Computed values

clean TiN(100), C atom (bonded to 2 H and 2 C; one of 2 alike) of intact adsorbed BuOH, at a coverage of 0.86/nm² by r²SCAN ΔSCF on r²SCAN+rVV10 geometries (remark: its lab check passed, but had no case like this; the hole is probably overscreened in this small cell) => binding energy Eb of the carbon 1s level with respect to the Fermi energy after calibration to one experimental line 286.53 eV
(-111)-oriented monoclinic HfO₂ after surface hydroxylation (2.3 × 10¹⁴ terminal and 2.3 × 10¹⁴ bridging OH groups/cm²), Cl atom (in Cl4Ta; bonded to Ta, and to Hf of the surface; Cl-Ta 2.49 Å, Cl-surface Hf 2.59 Å) of the adsorbed product of the step O-H* + TaCl5 → O-TaCl4* + HCl, at a coverage of 0.76/nm² by HSE06 ΔSCF on r²SCAN+rVV10 geometries (remark: its lab check passed, but had no case like this; the product may have lower forms) => Cl 2p3/2 BE (vs. E_vac of the adsorbate-free surface, one-point calibration to experiment) 204.15 eV
amorphous InGaZnO4, Zn atom (bonded to 4 O at 1.92 to 2.12 Å), defect-free, quenched sample 5 by r²SCAN with semicore states (remark: such values missed their lab check; a learned potential made the glass) => C_Q (e²qQ/h) of ⁶⁷Zn 24.0 MHz
clean Ru(0001), reaction MoCl5 → MoCl4* + Cl* at a full inhibitor layer of butanal (bound by butanal → C4H7O* + ½ H2; 3.8 per nm²), less one molecule per cell,, surface cell area 1.57 nm², p = 10 Pa by transition-state theory on optB88-vdW//r²SCAN+rVV10 (remark: not checked against measurements; from a constrained structure, not a true saddle; the inhibitors move aside, over an unknown barrier; with estimated vibrations) => activation energy for reaction out of the adsorbed state from the Arrhenius equation at 400 °C 0.24 eV, log10 of the first-order rate constant for reaction of the adsorbed species, in s⁻¹, at 400 °C 11.4, log10(k_−1/s⁻¹) for the reverse step at 400 °C 11.6, log10 of the site-normalised forward rate (s⁻¹) at 400 °C, reverse step neglected 4.1
BMe3 adsorbed on Si(100)-(2×1), with one Cl on each dimer atom, adsorbed as the whole molecule, 0.85 per square nanometre by rev-vdW-DF2//r²SCAN+rVV10 (remark: not checked against measurements) => electronic adsorption energy ΔE_ads, exothermic negative -0.25 eV
a-InGaZnO (In:Ga:Zn = 4:1:1), O atom (bonded to 3 In; 3.88 Å from the defect) at interstitial H (charge -1; as a hydroxyl; nearest metals Ga at 2.5 Å, Zn at 2.7 Å, In at 2.7 Å, Zn at 3.1 Å and In at 3.2 Å) by r²SCAN (remark: such values missed their lab check; a learned potential made the glass; it may ionize in a larger cell; metals trap two of the electrons, and in HSE06 such forms are almost never as stable as charge +1) => C_Q(¹⁷O) 5.09 MHz, quadrupolar asymmetry 0.36
substitutional Zn on the Sn site in freestanding 1T-SnSe₂ monolayer by r²SCAN+rVV10 (remark: not checked against measurements) => formation energy when neutral (from hcp Zn and α-Sn) 1.23 eV
amorphous SiO₂ surface bearing 1.4 free OH groups per square nanometer, etch step (*O)3Si(OH) + HF(g) → (*O)2SiF(OH) + *OH (HF breaking the Si-O back bond), reaction site: Si, initial bonds to O: 1.62, 1.64, 1.64 and 1.66 Å, bond broken: 1.64 Å, cell area: 1.45 nm² by RPBE//r²SCAN+rVV10 (remark: r2SCAN+rVV10 missed its lab check on barriers; a lower adsorbed state, with the proton already passed, may exist; one patch of a glass that a learned potential made; one site of one small amorphous model; the surface is metastable, as it has a lower form) => E_act (adsorbed reactants → TS) 1.28 eV
gas-phase ion-pair formation e⁻ + GeCpCl3 → GeCpCl2⁺ + Cl⁻ + e⁻ by ωB97M-V//ωB97X-D3(BJ) (remark: not checked against measurements) => thermochemical threshold at 0 K 7.46 eV
clean Cu(111), reaction [C2H5O]* + MoO2Cl2 → Cl* + [C2H5O]MoO2Cl at a full inhibitor layer of ethanol (bound by EtOH → C2H5O* + ½ H2; 4.7 per nm²), 1.48 nm² supercell by rev-vdW-DF2//r²SCAN+rVV10 (remark: not checked against measurements) => reaction energy before product desorption, relative to the separated reactants -1.03 eV, reaction energy to the fully separated products, referenced to the separated reactants -0.68 eV
reaction Mo(N(CH3)2)4* → Mo(N(CH3)2)3* + N(CH3)2* on Si-terminated tetragonal MoSi2(112) precovered with 6.1 Cl per nm², surface cell area 1.65 nm² by harmonic transition-state theory on optB88-vdW//rev-vdW-DF2 (remark: the same calculation in rev-vdW-DF2 missed its lab check on clean surfaces' barriers; the surface itself rearranges; the layer rearranges into a higher form than its reference, and a lower one may exist; the search may have missed a lower arrangement of the layer; may include a further rebuilding of the surface; any barrier to entering the layer is left out; may be too fast, as any rise to the separated fragments isn't counted) => log10(reaction probability per collision from the gas) at 300 °C, site blocking by the layer ignored -11.8
Pb₅Sc₆ (space group No. 72), r2SCAN-relaxed structure, c < a < b by r²SCAN => vF (Fermi-surface average) 2.26 ×10⁵ m/s
gaseous Se(vinyl)2, name: divinylselenium by binary-encounter-Bethe (BEB) theory on Hartree-Fock orbitals with an ωB97M-V threshold (remark: not checked against measurements) => k_ion (Maxwellian electrons, kBT = 2 eV) 6.9e-16 m³/s, k_ion (Maxwellian electrons, kBT = 3 eV) 4.3e-15 m³/s, k_ion (Maxwellian electrons, kBT = 5 eV) 2.3e-14 m³/s, k_ion (Maxwellian electrons, kBT = 10 eV) 1.1e-13 m³/s
Ta on Hf's site in a stack of monoclinic HfO₂(001) between TaC(001) electrodes, 3.3 Å from the electrode's outer plane at interface 1, in the monoclinic HfO2, at a site bonded to 1 C + 5 O, 7.5×10¹³ per cm² by r²SCAN (remark: one site in one model; the defect moves or rebonds away from this site; includes another atom's leaving its site) => Bader electron transfer from the defect to the electrode 0.72, shortest bond distance from the Ta atom, to a neighboring C 1.92 angstrom, qB(Ta), the net Bader charge 2.63 e
rutile TiO₂ with 1 Y_Ti and 1 Li_i per 8-f.u. cell, most stable arrangement identified, P1 cell fully relaxed at 0 GPa by r²SCAN+rVV10 (remark: not checked against measurements) => normalised weight w_O at the valence band edge 0.97, Ti weight at the conduction band minimum (CBM) 0.95, O weight at the conduction band minimum (CBM) 0.05
gas-phase protolysis MoH2Cp2 + HCOOH → MoH2(HCOO)Cp + CpH by ωB97M-V//ωB97X-D3(BJ) => ratio of the Eckart tunneling-corrected to the uncorrected rate constant at 100 °C (highest TS, singlet pathway) 1, ratio of the Eckart tunneling-corrected to the uncorrected rate constant at 200 °C (highest TS, singlet pathway) 1, ratio of the Eckart tunneling-corrected to the uncorrected rate constant at 300 °C (highest TS, singlet pathway) 1, ratio of the Eckart tunneling-corrected to the uncorrected rate constant at 400 °C (highest TS, singlet pathway) 1
initially clean GaN(10-10) with 9.1 adsorbed HCl molecules per nm², reaction HCl(g) → HCl(surface, split or whole), 0.99 nm² surface cell by HSE06//r²SCAN+rVV10 (remark: not checked against measurements; a rebuilt layer, which a real surface needn't reach) => average reaction energy from zero to this coverage -1.99 eV, coverage-averaged reaction energy, 6.1 nm⁻² → this coverage -0.44 eV
gaseous HfF2(NH3), name: amminedifluorohafnium by ωB97M-V//ωB97X-D3(BJ) (remark: the spin-orbit correction may lower a closed shell slightly too much) => E(cation, optimized) − E(cation, neutral geometry) -0.39 eV, change in anion energy upon optimization from the neutral structure to loosely bound fragments 0.00 eV
reaction (Cp)* → cyclo[CCHCHCHCH]* + H* on Rh(111) precovered with 3.0 I per nm², surface cell area 1.01 nm² by r²SCAN+rVV10//rev-vdW-DF2 (remark: not checked against measurements; the slab's lower magnetic state isn't used) => ΔE of reaction with adsorbates at infinite separation 0.66 eV
gas-phase reaction GaMe2(O2CH) → GaHMe2 + CO2 by ωB97M-V//PBE0-D3(BJ) (remark: not checked against measurements) => reaction enthalpy ΔHr at T = 298 K 113.4 kJ/mol, Gibbs free energy change of the reaction at 298 K and 1 bar 68 kJ/mol, Gibbs free energy change of the reaction at 500 K and 1 bar 37 kJ/mol, Gibbs free energy change of the reaction at 700 K and 1 bar 5 kJ/mol
AlN(0001), with NH2 on three in four of the top Al atoms and NH3 on the rest, O atom (in C5HF6O2, which has no bond to the surface; bonded to C; accepting an H bond from N; one of 2 alike) of reacted hexafluoroacetylacetone (enol) (split into C5HF6O2 (with no bond to the surface) and H (on N)), coverage 1.00 per nm² by PBEsol ΔSCF on r²SCAN+rVV10 geometries (remark: not checked against measurements; the slab has an unscreened polarization field; other products may be lower) => core-level O 1s binding-energy shift (relative to O bonded to C in gaseous Hhfac) -3.94 eV
HfAl (space group Cmcm), jump of one host Al atom into a neighboring Al vacancy, 4.18 Å jump with fractional vector 1, 0.14, 0.5 by r²SCAN (remark: not checked against measurements; another atom leaves its site on the way) => energy barrier Eb 5.08 eV
clean Si(001)-2×1, reaction PH3(g) → PH2* + H* (dissociative adsorption; PH2 goes to the Si atom and H to the As atom) at the two atoms of one dimer (bare Si and bare As), 2.36 nm² cell by RPBE//r²SCAN+rVV10 (remark: r2SCAN+rVV10 missed its lab check on barriers; a higher saddle may lie on the way) => ETS − E(separated reactants) 0.49 eV, reverse barrier 1.09 eV
MoI(ad) + H(ad) → Mo(ad) + HI(ad) on Mo(111) by harmonic transition-state theory on RPBE//rev-vdW-DF2 => lg(kf/s⁻¹) at 200 °C, site-normalised, unit coverages -13.1, lg(kf/s⁻¹) at 300 °C, site-normalised, unit coverages -8.5, lg(kf/s⁻¹) at 400 °C, site-normalised, unit coverages -5.3, log10 of the backward rate constant in site⁻¹ s⁻¹ at 300 °C and unit coverages 11.5
the aqueous reaction HF + H6O9Si3 (SMILES O[Si]1(O)O[Si](O)(O)O[Si](O)(O)O1) → Si(OH)3(OSi(OH)2(OSiF(OH)2)), undissociated molecules at 1 mol/L in pure water, no explicit solvent by PBE0-D3(BJ)/SMD//B3LYP-D4 (remark: checked against only a few measurements; the continuum hydrates HF too weakly) => ΔG at 25 °C -17.2 kJ/mol
Ti5Si3 (space group P63/mcm), interstitial Zn by RPBE on r²SCAN geometries (remark: not checked against measurements) => Zn defect formation energy (reference: elemental bulk Zn) 1.29 eV
amorphous In-Ga-Zn oxide (In:Ga:Zn = 3:2:1), O atom (bonded to 3 In and 1 Ga; 3.32 Å from the defect) at an O vacancy (charge 0; the missing O was bonded to 2 In and 1 Ga; nearest metals In at 1.8 Å, In at 2.3 Å, Ga at 2.6 Å, Ga at 3.0 Å and Ga at 3.3 Å) by r²SCAN (remark: such values missed their lab check; a learned potential made the glass; it may ionize in a larger cell) => C_Q(¹⁷O) -3.41 MHz, quadrupolar asymmetry 0.35
the gas-phase ion-pair formation e⁻ + ReO2(OH) → ReO2⁺ + OH⁻ + e⁻ by ωB97M-V//ωB97X-D3(BJ) (remark: not checked against measurements; a ground state's spin is unsure) => thermochemical threshold at 0 K 12.88 eV
ZB AsGa, Co at an interstitial site (Coᵢ), chemical potentials referenced to the elemental phases by rev-vdW-DF2 with HSE06 band edges (remark: a lower state may be missing; not checked against measurements) => midgap formation energy 2.29 eV, q minimizing the formation energy E_f(q) at EF = Eg/2 above the VBM 1 e
ZnO bulk (space group P63mc), etch reaction ZnO(s) + 2 HCl(g) + DME(g) → ZnCl2(DME)(g) + H2O(g) (DME = 1,2-dimethoxyethane) by ωB97M-V//r²SCAN+rVV10 (remark: only r2SCAN+rVV10 has a lab check's verdict) => net reaction energy per atom removed -1.13 eV
H-covered 4H-SiC(0001), reaction Al(CH3)3(g) + H* → Al(CH3)2* + CH4(g) (exchange with a surface group; the two bonds swap partners) at a surface Si atom, 0.98 nm² cell by ωB97M-V//r²SCAN+rVV10 (remark: not checked against measurements) => reactant adsorption energy (negative if bound) -0.46 eV, reaction energy with both reactants and products at infinite separation -0.29 eV, reaction energy from separated reactants to adsorbed products, before desorption -0.46 eV, desorption energy of the gaseous product 0.17 eV
Si on C's site near the interface of SiO2 on 4H-SiC(11-20), 2.0 Å into the 4H-SiC from interface 2, at a site bonded to 4 Si by HISS (remark: one site in one model; includes a wider rearrangement of the stack; not converged with the cell's size; its depth differs with its charge; the same calculation in HSE06 missed its lab check) => effective U for charge state +1 -0.83 eV